a mean-field microkinetic model on RPBE//rev-vdW-DF2 (worse than guessing on published processes) gives the thermal ALD cycle MoBr<sub>4</sub> → purge → SiH<sub>3</sub>N(CH<sub>3</sub>)<sub>2</sub> → purge for Mo<sub>3</sub>Si on the Si-terminated (110) surface of Mo<sub>3</sub>Si (doses: 10 Pa for 2 s then 100 Pa for 10 s, with 5 s purges) (remark: this model missed its lab check; growth from the precursor alone may be false; some by-products' volatility is assumed; saturation is unsure, as dense layers rebuild the surface; self-limited growth, off the film's composition) a net per-cycle Mo growth at 100 °C of 1.7 atoms/nm² and a net per-cycle Si growth at 100 °C of 3.4 atoms/nm².
a mean-field microkinetic model on rev-vdW-DF2 (worse than guessing on published processes) predicts that Mo thermal ALD process MoO<sub>2</sub>Br<sub>2</sub>/1,3-cyclohexadiene on Mo(110) (doses: 10 Pa for 2 s then 100 Pa for 10 s, with 5 s purges, chd: 1,3-cyclohexadiene) (remark: this model missed its lab check; saturation is unsure, as dense layers rebuild the surface; no growth of Mo; that may be false, as this functional puts deposition too far uphill) has a net per-cycle Mo growth at 100 °C of 0.00 atoms/nm² and a net per-cycle Mo growth at 200 °C of 0.00 atoms/nm².
a mean-field microkinetic model on r2SCAN+rVV10//rev-vdW-DF2 (worse than guessing on published processes) gives the thermal ALD process for MoSi<sub>2</sub> with MoBr<sub>4</sub> as the first precursor and SiH<sub>2</sub>I<sub>2</sub> as the second reactant on Si-terminated tetragonal MoSi<sub>2</sub>(112) (doses: 10 Pa for 2 s then 100 Pa for 10 s, with 5 s purges) (remark: this model missed its lab check; growth from the precursor alone may be false; some by-products' volatility is assumed; no growth of MoSi2; that may be false, as this functional puts deposition too far uphill) a net per-cycle Mo growth at 100 °C of 0.00 atoms/nm², a net per-cycle Si growth at 100 °C of 0.00 atoms/nm², a net per-cycle Mo growth at 300 °C of 0.00 atoms/nm² and a net per-cycle Si growth at 300 °C of 0.00 atoms/nm².